Simulation summary

| Crystal | Case | Method | Remark | Result |
|---|---|---|---|---|
| F/AlN(0001) at θ = 0.75 F per surface Al | surface Al atom (bonded to 3 N, and to C of the adsorbate; 1.8 Å below the adsorbate-free surface's top heavy atom) beside intact adsorbed CO, 1.00 nm⁻² coverage | HSE06 ΔSCF on r2SCAN+rVV10 geometries | its lab check passed, but had no case like this; the slab has an unscreened polarization field; the slab's own field lowers the top's lines by roughly 0.55 eV against the substrate's; its calibration, in a metal, may not carry over; a bond of the surface opens | EB(Al 2p3/2) (adsorbate-free surface E_vac = 0, calibrated to one experimental line) 80.55 eV |
| adsorbate-free Al(111) | surface Al atom (bonded to 9 Al, and to F of the adsorbate; 0.3 Å above the adsorbate-free surface's top heavy atom; one of 3 alike) beside intact adsorbed MoF6, 0.91 nm⁻² coverage | r2SCAN ΔSCF on r2SCAN+rVV10 geometries | its lab check passed, but had no case like this; at best metastable, as a reacted form is lower | binding energy of the Al 2p3/2 photoemission line (zero at the Fermi level, calibrated using one measured line) 73.16 eV; EB(Al 2p3/2) − EB(substrate Al 2p3/2) 0.51 eV; initial-state contribution to the Al 2p3/2 core-level shift relative to the substrate peak 0.35 eV; final-state component of the Al 2p3/2 CLS (referenced to the substrate line) 0.16 eV |
| clean a-Al2O3 slab | surface Al atom (bonded to 3 O, and to O of the adsorbate; 0.6 Å below the adsorbate-free surface's top heavy atom) beside reacted MeOH (split into CH3O (on Al) and H (on O)), 0.90 nm⁻² coverage | PBEsol ΔSCF on r2SCAN+rVV10 geometries | one small patch, and a learned potential made the glass; its calibration, in a metal, may not carry over; other products may be lower | EB(Al 2p3/2) (adsorbate-free surface E_vac = 0, calibrated to one experimental line) 79.83 eV |